Computed values

According to r2SCAN+rVV10, a single B adatom on monolayer MoS2 (remark: the adatom is metastable, as it's lower once it enters or rearranges the surface) has a nearest S neighbor distance at the minimum-energy binding site of 1.82 Å, a perpendicular height over the clean surface's highest atom, in the most favorable site of 0.27 Å, a q_Bader at the most stable adsorption site of 1.22 e and an unsigned Hirshfeld spin moment of the adatom in its ground-state adsorption site of 0.03 Bohr magnetons.

According to r2SCAN+rVV10, atomic H adsorbed on fluorinated monoclinic HfO2(001), with 7.6 bridging F per nm² (surface concentration 0.95E14 cm-2) (remark: not checked against measurements; one of several forms of this termination; the surface is metastable, as it has a lower form) has an adsorption energy, negative when adsorption is favourable of -0.82 eV and an adsorption energy with respect to 1/2 H₂(g) of 1.51 eV.